Simulation summary

Crystal, Space group, Case, Method, Static dielectric constant, measured
Ca3SrS4, "P4/mmm, No. 123", +0.75% uniaxial strain along [110], r2SCAN+D3(BJ), 11.1, -
Mg3Zn3SSe2Te3, Pm, -, r2SCAN meta-GGA, 8.7, -
Na3MoO3F3, R3, "-4.5% biaxial strain in the (0001) plane, other dimensions held", r2SCAN meta-GGA, 5.3, -
Pt2TiZrSi2, "P-4m2, No. 115", "-2.4% biaxial strain in the (100) plane, other dimensions held", r2SCAN meta-GGA, 19.7, -
aluminum nitride, "R3m, No. 160", -, GGA-PBEsol, 8.6, "AlN (hexagonal, P63mc): static permittivity 8.9 (at 1 MHz)"
Y2CN2O2, "P-3m1, No. 164", on the lattice of Lu2CN2O2, r2SCAN meta-GGA, 9.8, -
Cd2Ca3SrO6, "C2, No. 5", -, GGA-PBEsol, 18.9, -
SrBaTe2, "R-3m, No. 166", -, r2SCAN+D3(BJ)-ATM, 10.8, -